First-principles data

DFT (PBEsol) predicts that Na3Cl2Br in I4/mmm (+3% biaxial strain in the (110) plane, other dimensions held) has a mean distance to the nearest neighbour of 2.838 Å, a shortest distance from Br to its first shell of neighbours of 2.859 Å and a longest distance from Br to its first shell of neighbours of 3.018 Å. DFT (PBE) predicts that In$_{4}$Ga$_{2}$Sb$_{3}$As$_{3}$ in No. 115 (uniaxially strained by +3% along [110], zero transverse strain) has a mean distance to the nearest neighbour of 2.698 Å, a shortest distance from Sb to its first shell of neighbours of 2.719 Å and a longest distance from Sb to its first shell of neighbours of 2.853 Å.